Computed values

the reaction MoO2Cl2(g) + CH3OH(g) → Mo(s) + HCHO(g) + O2(g) + 2 HCl(g); r2SCAN+rVV10//rev-vdW-DF2 (remark: this method missed its lab check, putting depositions too far uphill); ΔE_elec of reaction 6.62 eV; Gibbs reaction energy at 200 °C, all gases at 1 bar each 5.11 eV; Gibbs reaction energy at 300 °C, all gases at 1 bar each 4.85 eV; Gibbs reaction energy at 400 °C, all gases at 1 bar each 4.59 eV